Computed values

r²SCAN+rVV10 run on aniline adsorbed on W(110), with half a layer of O in threefold hollows (2×1), intact molecule, surface coverage 0.88 nm^-2 finished: deformation energy of the surface = 0.26 eV, deformation energy of the adsorbate = 0.07 eV, interaction energy of the strained adsorbate and surface in the distortion/interaction analysis = -1.68 eV, nonlocal dispersion contribution to the adsorption energy = -0.56 eV
r²SCAN on HSE06 geometries run on low quartz (SiO₂), magnesium incorporated on the silicon sublattice (Mg(Si)), charge -1, spin 1/2, about C1 symmetry, nucleus: Mg with 4 O at 1.84 to 2.01 Å, part of the defect, 2.01 Å from the atom with the most spin (remark: HSE06, which gave the structure, may spread the hole too far; the isotropic part lacks core polarization) finished: isotropic part of the ²⁵Mg hyperfine tensor = 3.37 MHz, magnesium-25 anisotropic HFCC b defined by A∥ = a_iso + 2b = -0.11 MHz
HSE06 on r²SCAN+rVV10 geometries run on polar orthorhombic (Pca21) ZrO2 with Ga on 6.25% of the cation sites and Ta on 6.25% of the cation sites, stress-free, one quasi-random Zr28Ga2Ta2O64 cell, uniform polarization reversal through the tetragonal structure (remark: not checked against measurements) finished: transition-state energy for polarization switching, relative to the initial polar state = 21.1 meV per formula unit
r2SCAN run on C (Fd-3m), N on C's site next to interstitial C, in its lowest form at each charge finished: Ω_rel at q = 0 = 10.1 Å^3, biaxial strain coefficient of the defect formation energy ((001) plane, tensile positive), lowest value over all orientations, charge state 0 = -698 meV/%, maximum dE_f/dε over defect orientations for biaxial tensile strain in the (001) plane, charge state 0 = -120 meV/%, lowest slope of formation energy vs. tensile strain among defect orientations, uniaxial stress along [110], charge 0 = -344 meV/%, rate of change of the formation energy with uniaxial-stress tensile strain along [110], q = 0, highest value over orientations = -50 meV/%
r²SCAN+rVV10//rev-vdW-DF2 run on Ni(cyclo[CCHCHCHCH])Cp adsorbed on Ni(111) (remark: the same calculation in rev-vdW-DF2 missed its lab check) finished: formation energy E_f with respect to solid nickel and gaseous CH₄ and H₂ = 11.05 eV
r²SCAN with semicore states run on amorphous oxide of In and Ga in the atomic ratio 3:1, Ga atom (bonded to 5 O at 1.87 to 2.12 Å), pristine structure from quench run 1 (remark: such values missed their lab check; a learned potential made the glass) finished: ⁷¹Ga C_Q = -15.5 MHz
r²SCAN+rVV10 run on hydroxylated α-Al2O3(0001), with 15.3 bridging OH per nm², reaction O-H* + SiMe3(NMe2) → O-SiMe3* + HNMe2 (first ligand exchange), 1.37 nm² cell (remark: not checked against measurements; includes a rearrangement after desorption; the by-product is still bonded) finished: desorption energy of the volatile product = -1.76 eV
r2SCAN run on amorphous InGaZnO₄, Ga atom (bonded to 4 O; 3.44 Å from the defect) at an O vacancy (charge +2; the missing O was bonded to 1 In, 1 Ga and 2 Zn; nearest metals Zn at 1.9 Å, Ga at 2.4 Å, Zn at 2.5 Å, In at 2.6 Å and Ga at 3.4 Å) (remark: not checked against measurements; a learned potential made the glass; includes a lasting rearrangement of the glass; without the cell's charged background, about 0.2 eV higher per unit of positive charge; with the core hole its sign may differ) finished: Ga 1s BE shift (initial state only) vs. mean Ga BE of the defect-free film = -0.01 eV, Ga 1s binding energy shift in the initial-state approximation, relative to the same atom without the defect = 0.11 eV
HSE06 on r²SCAN geometries run on SiC (#186), B substituting for C at the Si-core basal-plane 30° Shockley partial, 4H polytype, Burgers vector 1/3⟨1-100⟩, line along ⟨11-20⟩, glide plane (0001), core structure: glide set, with its core atoms paired along the line, one defect per 12.3 Å of line (remark: not checked against measurements) finished: most stable charge state at the dislocation core with the Fermi level at mid-gap = -1 e, ground-state charge of the defect in bulk material away from the dislocation, E_F at the middle of the band gap = -1 e, charge transition level ε(+1/-1) at the dislocation core, relative to the bulk VBM = 1.32 eV, (+1/0) transition level above the bulk valence band maximum for the defect in bulk material = 0.01 eV, (0/-1) transition level above the bulk valence band maximum for the defect in bulk material = 0.59 eV
r²SCAN-D4//ωB97X-D3(BJ) run on the gas-phase dissociative ionization e⁻ + WH2F → WHF⁺ + H + 2 e⁻ (remark: not checked against measurements) finished: thermodynamic energy threshold E_thr at 0 K = 11.35 eV
rev-vdW-DF2 run on NH₃(ads) → NH₂(ads) + H(ads) on NiAl(110) with mixed Al/Ni termination (remark: not checked against measurements) finished: Δ_rE for separately adsorbed species = 0.12 eV
B2GP-PLYP-D3(BJ)//ωB97X-D3(BJ) run on gas-phase dissociative ionization e⁻ + RhCp(N2) → RhCp⁺ + N2 + 2 e⁻ (remark: not checked against measurements; a ground state's spin is unsure) finished: thermodynamic energy threshold E_thr at 0 K = 7.34 eV